When an O atom (bonded to 2 Ga and 2 Zn; 3.02 Å from the defect) at an O vacancy holding two H (charge 0; as two H on metals; the missing O was bonded to 2 Ga and 1 Zn; nearest metals Ga at 1.8 Å, Ga at 1.9 Å, Zn at 2.4 Å, Zn at 2.6 Å and Ga at 3.4 Å) in amorphous Ga-Zn oxide (Ga:Zn = 1:1) is calculated with LAK on r2SCAN geometries (remark: such values missed their lab check; a learned potential made the glass; includes a lasting rearrangement of the glass), the quadrupole coupling C_Q of ¹⁷O is -1.74 MHz. When Ti2/Pt(111) (lowest energy found, reactions with the surface allowed) is calculated with r2SCAN+rVV10 (remark: this method missed its lab check; includes a reaction with the surface; the program warned about an electronic state), the binding energy per atom against isolated adatoms (positive if bound) is 0.42 eV, the energy to detach one atom as an isolated adatom is 0.84 eV, the energy per atom relative to the bulk metal is -2.20 eV and the binding energy per atom against free atoms (positive if bound) is 7.07 eV. When Os on Si's site in β-Si3N4 (space group P63/m) (charge +1, spin 1/2, about Cs symmetry, nucleus: N with 2 Si at 1.73 to 1.75 Å and 1 Os at 1.88 Å, 1.88 Å from the atom with the most spin, mean of 2 alike) is calculated with HSE06 hybrid DFT, the isotropic ¹⁴N hyperfine coupling a is 4.39 MHz, the axial ¹⁴N hyperfine coupling b (A∥ = a + 2b) is 8.74 MHz, the net spin on the atom (in its Voronoi cell) is 0.156 electrons, the net s spin on the atom (in its PAW sphere) is 0.003 electrons and the net p spin on the atom (in its PAW sphere) is 0.100 electrons. We ran HSE06 hybrid DFT on As on Si's site next to Be on Si's site in 4H-SiC (space group P63mc) (4H polytype, charge 0, spin 1/2, on the hexagonal site of Si and the quasi-cubic site of Si, about C1 symmetry, nucleus: C with 3 Si at 1.86 Å, with the most spin) and found that its isotropic ¹³C hyperfine coupling a is 69.7 MHz, its axial ¹³C hyperfine coupling b (A∥ = a + 2b) is 52.1 MHz, its net spin on the atom (in its Voronoi cell) is 0.569 electrons, its net s spin on the atom (in its PAW sphere) is 0.020 electrons and its net p spin on the atom (in its PAW sphere) is 0.295 electrons. When the aqueous oxidation of the Si-Si bond of SiHF2-SiH3 (a cluster model of silicon) by H2O2 with NH3 (3 further explicit waters, etchant at 1 mol/L, its parts already together, an alternative to the lowest path found, multistep oxidation) is calculated with ωB97M-V/SMD//B3LYP-D4 (remark: this method missed its lab check), the Gibbs energy barrier at 25 °C (largest rise from the reactants or any minimum reached first) is 32.3 kJ/mol. We ran PBEsol on HSE06 geometries on a pair made of gallium-site magnesium and gallium-site manganese in wurtzite gallium mononitride (charge +1, spin 1, about Cs symmetry, nucleus: Ga with 4 N at 1.89 to 2.06 Å, 3.24 Å from the atom with the most spin, mean of 2 alike) (remark: the isotropic part lacks core polarization) and found that its isotropic ⁶⁹Ga hyperfine coupling a is 24.4 MHz and its axial ⁶⁹Ga hyperfine coupling b (A∥ = a + 2b) is 2.17 MHz. We ran HSE06 hybrid DFT on V_O near the orthorhombic Hf0.5Zr0.5O2(100)/amorphous Al2O3 interface (site in the amorphous Al2O3 film, 4.2 Å off interface 1, CN = 3 (Al)) (remark: one site in one model; shallow levels aren't counted; a lower structure may be missing) and found that its stable charge with the Fermi level at the VBM of orthorhombic Hf0.5Zr0.5O2 is 2 e and its stable charge with the Fermi level at the CBM of orthorhombic Hf0.5Zr0.5O2 is 0.00 e. We ran r2SCAN+rVV10 on r2SCAN geometries on cleavage along the (100) plane of Cu-Pd compound CuPd (space group #221) (fracture surfaces ending in Cu and Pd layers respectively, originally 1.49 Å apart) (remark: not checked against measurements) and found that its relaxed work of separation (both faces together, in the 1×1 cell) is 4.39 J/m², its rigid work of separation (both faces together, unrelaxed) is 4.44 J/m² and its peak traction (in rigid separation, estimated at r2SCAN's peak opening) is 25.3 GPa.